Calculated properties

DFT-r2SCAN gives the (100) surface of Ca2Au2Cu in Immm (6.3 Å film) a γ$_{surf}$ of 0.95 J/m^2.
TM predicts that Pb substituting for Sn in Ag2FeSnSe4 in Pmn21 (1 in 4) has a calculated HOMO-LUMO gap of 0.000 eV.
optB88-vdW predicts that a (110)-oriented surface of cubic ZnIrScY in F-43m, #216 (9.5 Å thick) has a calculated energy band gap of 0.00 eV.
DFT-r2SCAN gives the (001) surface of Hf2ZnC in Cmcm (4.5 Å film) a γ$_{surf}$ of 1.84 J/m^2.
DFT-HSE06 predicts that a substitutional vanadium impurity at the zirconium site in tetragonal Ga$_5$IrZr in P4/mmm, #123 (sublattice concentration 1/4) has a density of states within about 0.4 eV of the Fermi energy of 0.298 states/eV per atom, a spin polarization P close to the Fermi level of 2.51 %, a total spin moment m$_s$ of the cell of 2.731 Bohr magnetons and a largest single-site spin moment (m$_{max}$) of 2.536 Bohr magnetons.
r2SCAN+rVV10 gives the neutral hydrogen self-interstitial in tetragonal PH$_4$Br (phosphonium bromide) in P4/nmm, #129 (supercell of 48 atoms) a total spin moment m$_s$ of the cell of 1 Bohr magnetons.
DFT-r2SCAN predicts that a (100)-oriented surface of orthorhombic SnPd$_4$ in Fdd2, #43 (9.6 Å thick) (remark: doubtful: the cells may differ in a second way, such as a distortion that only some of them made, so their differences needn't come from the stated change) has a density of states within about 0.2 eV of the Fermi energy of 0.506 states/eV per atom.
DFT-r2SCAN gives a neutral tellurium-site vacancy (next to 3 Cd and 1 Mg) in monoclinic Cd$_3$Mg$_3$S$_4$Te$_2$ in Cm, #8 (supercell of 36 atoms) an average outward relaxation of the first-neighbor shell around the defect of -0.303 angstrom and a maximum atomic displacement in the host lattice of 0.950 angstrom.